DFT results

## F-passivated 2×1 Si(100) surface with each dimer atom capped by a single F, one impact of a neutral 5 eV F atom, straight down the normal, aimed 1.31 Å off the Si atom sitting 2.5 Å below the top and 0.63 Å off the Si atom sitting 3.9 Å below the top, slab at 0 K
PBEsol on r²SCAN geometries results
remark: not checked against measurements; one trajectory, not a mean
ΔE_lasting = E(relaxed slab with F) + E(whatever left it, at rest) − E(untouched slab) − E(free F): -2.80 eV